Crystal	Symmetry	Method	Result
YCrAl5	#123	r²SCAN	Fermi-level density of states 0.36 per eV per atom
Sr2WN3	#15	r²SCAN	average Bader volume of Sr 17.5 Å3; average Bader volume of W 13.7 Å3; average Bader volume of N 16.9 Å3
Fe6Ge5	#12	r²SCAN	iron 3d density of states at the Fermi energy per eV per iron atom 0.56; germanium 4s density of states at the Fermi energy per eV per germanium atom 0.052; germanium 4p density of states at the Fermi energy per eV per germanium atom 0.15
SrSb2Te4	#63	r2SCAN+rVV10	DOS(E_F) (with SOC) 0.003 per eV per atom